Calculations on a free-standing (011) film of 6 cation layers cut from polar orthorhombic (Pca21) HfO2 (polar axis c, with 1 × (F⁻ added on the positive face and O replaced by F on the negative face) per 37 Å² cell) with r2SCAN+rVV10 (remark: not checked against measurements) yield a change from the bulk in the spacing between cation layers 1 and 2 (counted from the polarization's positive face) of -22.0 %, a change from the bulk in the spacing between cation layers 2 and 3 (counted from the polarization's positive face) of 11.1 %, a change from the bulk in the spacing between cation layers 3 and 4 (counted from the polarization's positive face) of -3.8 %, a change from the bulk in the spacing between cation layers 4 and 5 (counted from the polarization's positive face) of 5.9 % and a change from the bulk in the spacing between cation layers 5 and 6 (counted from the polarization's positive face) of -10.4 %.